compound	space group	case	functional	remark	result
YTlSSe	P-6m2	-3.6% uniaxial strain along [0001], other dimensions held	PET-MAD-S 1.6 (machine-learned potential)	-	E(ε) − E(0) 8.335 meV per atom; σ_uniaxial (tensile > 0) -2.748 GPa
trigonal V5WC3	P3m1	on the lattice of Nb5WC3	r2SCAN+SOC	doubtful: a control may not isolate what it is meant to, or may not be quite as described	D(E) averaged from about 0.2 eV below to about 0.2 eV above EF 0.690 states/eV per atom
rhombohedral CdAlAsSe	R3m	-	HISS	-	calculated band gap 2.36 eV
orthorhombic Mg2Pd2Al	Immm	-	HSEsol	-	min. optical phonon freq. at Γ (imag. as negative) 77.04 cm^-1
orthorhombic TiCrRu5Ir	Amm2	at 16 GPa	r2SCAN+SOC	-	D(E) averaged from about 0.2 eV below to about 0.2 eV above EF 0.928 states/eV per atom
triclinic Al2SeSCl2	P-1	-	rVV10	-	V/N 25.1 Å³/atom
orthorhombic Ti5Pt	Cmmm	-	DFT-r2SCAN	-	formation energy from the elements -0.37 eV atom⁻¹
tetragonal CaGaAlS4	P4/nbm	-	CAM-B3LYP	-	calculated minimum vertical band gap 6.709 eV; isotropic shear modulus μ (Hill approximation) 23.20 GPa; aggregate Young's modulus Y (VRH) 58.49 GPa; second-order elastic constant C11 54.91 GPa; second-order elastic constant C12 32.94 GPa; second-order elastic constant C13 17.18 GPa
V4PdSi5	P4/mmm	-	DFT-HSE06	-	V/N 13.0 Å³/atom
rhombohedral Sc2PbTiO6	R3	+1.2% biaxial strain in the (0001) plane	DFT-r2SCAN	-	V/N 12.6 Å³/atom
trigonal GaAlNAs	P3m1	at 3 GPa	DFT-PBEsol	doubtful	(ρλ)_c 75.97 10⁻¹⁶ Ω m²
orthorhombic O	Cmcm	at 3 GPa	SCAN+rVV10	-	V/N 9.9 Å³/atom